Calculated properties

Q: What does r²SCAN give for Mn₇Ge₄ [#194] (remark: the magnetic order is undecided)?
A: The maximum atomic magnetic moment μ_max is 3.82 μB, the Js is 0.64 T, the abs(P(EF)) is 35 % and the energy change from FM to the most stable non-FM ordering is -34 meV per magnetic atom.

Task: estimate the r2SCAN+rVV10 result for Cs₂CuNbTe₄ [#70].
Answer: ρ_calc 5.00 g/cm3, energy relative to the most stable decomposition products 5 meV atom⁻¹ and cohesive energy Ec 3.63 eV per atom

Q: What does r²SCAN give for PbMg3Mo6O16 [R-3m]?
A: The total magnetic moment per atom is 0.00 Bohr magnetons per atom.

Q: What does r2SCAN+rVV10 give for CdSnAs2 [P3m1]?
A: The enthalpy of formation is -0.10 eV per atom.
In the lab, CdSnAs2 (I-42d) shows a formation enthalpy of -60.7 kJ/mol.

Q: What does rev-vdW-DF2 give for LaSb₂Se [#63]?
A: The ρ_calc is 6.54 g/cm3 and the Fermi-level density of states is 0.298 per eV per atom.

Task: estimate the r²SCAN result for La₃Cr₂N₆ [#139].
Answer: maximum atomic magnetic moment μ_max 1.22 μB, Js 0.00 T, abs(P(EF)) 0.00 % and energy change from FM to the most stable non-FM ordering -7 meV per magnetic atom

Q: What does r²SCAN give for Pt6TiV3Te3Se9S8 [P3] (remark: the magnetic order is undecided)?
A: The maximum atomic magnetic moment μ_max is 1.09 μB, the Js is 0.05 T, the abs(P(EF)) is 51 % and the energy change from FM to the most stable non-FM ordering is 0.0 meV per magnetic atom.

Task: estimate the r2SCAN+rVV10 result for Hf₆Ga₃Ge₇Te₂ [#119].
Answer: weighted surface energy γ̄ (Wulff shape) 0.72 J/m², fraction of the Wulff shape covered by the predominant {hkl} family 69 %, equilibrium morphology flatness 4.5, elongation of the equilibrium crystal shape 1, Wulff shape sphericity Ψ 0.65 and energy of formation for a particle 5 nanometres in size -0.450 eV per atom

Q: What does r2SCAN+rVV10 give for a (110)-oriented Ba₂InAs₂F surface [#122]?
A: The surface energy σ is 0.67 J/m².

Task: estimate the the study of adsorption in HSE06 (starting from r2SCAN's structures) result for a (112̄0)-oriented ZnAlAsS surface [#160] (slab: large).
Answer: ΔE_ads(CO) at the HSE06 level -0.47 eV

Task: estimate the r²SCAN result for titanium disilicide (TiSi₂) [#65].
Answer: modulus of rigidity (G) 111 GPa and Young's modulus of elasticity 260 GPa
Measurements on TiSi2 (Fddd) find a shear modulus of 115 GPa. Measurements on TiSi2 (orthorhombic, Fddd) find a Young's modulus of 270 GPa.

Task: estimate the r2SCANh result for BaPdSe2 [Cmcm].
Answer: total magnetic moment per atom 0.00 Bohr magnetons per atom